DFT results

CoCrO4 [Cmcm], (110) surface plane, 4.5 Å slab | PBEsol+DMFT | calculated energy gap 1.83 eV
ordered Ga0.75Al0.25N [Fmm2], neutral Al antisite on the Ga site (site 1 of 3), 32-atom supercell, elemental reference states | DFT (LDA) (remark: doubtful: it includes the strain energy of another functional's geometry) | defect formation enthalpy ΔH_f -1.93 eV
FeCoNi3 [Cmcm], (001) surface plane, 5.2 Å slab | DFT-HSE06 (remark: doubtful: it includes the strain energy of another functional's geometry) | specific surface energy 1.96 J m⁻²
ScRhPtSn [I-4m2], (100) surface, 8.4 Å film | DFT-r2SCAN | specific surface energy 1.47 J m⁻²
Sr2IrAuIn4 [Pm] | r²SCAN+SOC | average DOS within approximately ±0.4 eV of the Fermi level 0.448 states/eV per atom
ZrVI6 [P-31m] | PBEsol+SOC (remark: not the ground state) | maximum local spin moment 2.424 μB | magnitude of the largest atomic orbital magnetic moment 0.031 μB
theta-MnN [I4/mmm], Sb substituting for Mn, 1 in 16 | DFT-PBEsol | substitution energy 3.97 eV
PtAg2 [P2/m], (100) surface plane, 13.9 Å slab | MS-B86bl (remark: doubtful: it includes the strain energy of another functional's geometry) | specific surface energy 0.99 J m⁻²
GdCuIn [P-62m], (10-10) surface plane, 19.2 Å slab | DFT-r2SCAN | specific surface energy 1.32 J m⁻²
V [Im-3m], Sn substitutional, 1/32 substitution | DFT-PBEsol | substitution energy -0.42 eV
In2HgTe2 [P-1] | DFT-PBEsol | average DOS within approximately ±0.4 eV of the Fermi level 0.358 states/eV per atom
GdCd3 [P6_3/mmc], (10-10) surface plane, 11.4 Å slab | DFT-r2SCAN | magnetic moment 1.94 Bohr magnetons per atom
FeBi2F8 [C2/m], (001) surface plane, 8.8 Å slab | DFT-r2SCAN | maximum local spin moment 3.558 μB
Ba2Zn2O2SeTe [P3m1], (11-20) surface plane, 6.3 Å slab | r²SCAN+D3(BJ)-ATM | ionization energy 4.51 eV
MnCu2Zn6 [C2/m], (100) surface, 10.5 Å film | r²SCAN+rVV10 (remark: not the ground state) | electron work function 4.09 eV
ThPbI6 [P-31c] | DFT-r2SCAN | unit cell dimension a 7.746 Å | unit cell dimension c 14.27 Å | density 5.376 g/cm^3 | mean nearest-neighbour distance 3.101 Å | mean I–neighbor distance (2 nearest neighbors) 3.162 Å
Si2CSn [Fmm2], (100) surface plane, 12.8 Å slab | DFT (LDA) | ionization energy 5.04 eV
Cu2SiS3 [Cmc21], (100) surface, 16.2 Å film | DFT-PBEsol | specific surface energy 0.26 J m⁻²
Ca3La3Pd4 [C2], neutral La antisite on the Pd site (site 3 of 3), 30-atom supercell, elemental reference states | MACE-MPA-0 (machine-learned potential) | defect formation enthalpy ΔH_f 2.94 eV
Ni2AuZn [Pmmn], (100) surface plane, 6.4 Å slab | GAM | electron work function 4.70 eV
Ti5CrN6 [C2/m], (010) surface, 4.4 Å film | DFT-PBEsol (remark: not the ground state) | average DOS within approximately ±0.2 eV of the Fermi level 0.663 states/eV per atom | DOS spin polarization near E_F 26.02 % | maximum local spin moment 1.476 μB
B3AlNAsP2 [Pm] | DFT-HSE06 | average volume per atom 12.1 Å³ per atom
PdNi2 [P-3m1] | DFT-PBEsol | bulk modulus B 215 GPa
Fr2TaCl6 [Fm-3m] | DFT-r2SCAN | calculated energy gap 0.00 eV